DFT results

ensemble Monte Carlo (on r2SCAN's valleys corrected by HSE06) run on LiInSe2 (Fd-3m), bands: hse06, direction: fastest, kelvin: 300, field: 100, length: 50 finished: peak drift velocity vp of electrons = 0.99 10⁷ cm/s, field required for 90% of maximum electron velocity = 140 kV/cm, electron peak-velocity field = 200 kV/cm, electron drift velocity reduction from E_peak to 2E_peak = 27 %, electron drift velocity vd at E = 100 kV/cm = 0.69 10⁷ cm/s, average electron energy at 100 kV/cm = 0.068 eV